DFT-PBEsol predicts that a Nb dopant on a Si site in L12 Ni3Si (1 in 8) has a substitution energy of 1.1 eV.
hybrid DFT (HSE06) predicts that V substituting for Ta (site 2 of 2) in Ta2NbWSi8 (P2/m) (1 in 8) (remark: doubtful: it includes the strain energy of another functional's geometry) has a substitution energy of 0.2 eV.